Calculated properties

monoclinic Sr₂Ru₃O₁₀(101̄)/cubic Ge(100)
functional: r2SCAN+rVV10
shortest distance across: 1.76 Å
interface dipole: 0.60 eV